1. a-InGaZnO₄ (low density, 5.24 g/cc), Ga atom (bonded to 4 O; 3.16 Å from the defect) at an O vacancy holding one H (charge -1; as H on metal; the missing O was bonded to 2 Ga and 1 Zn; nearest metals Ga at 2.0 Å, Ga at 2.2 Å, In at 2.6 Å, Zn at 2.6 Å and Ga at 3.3 Å): HSE06 on r²SCAN geometries (remark: such values missed their lab check; a learned potential made the glass; it may ionize in a larger cell; metals trap two of the electrons, and in HSE06 such forms are almost never as stable as charge +1; the sign means little, as η is near 1) quadrupole coupling C_Q of ⁷¹Ga 17.3 MHz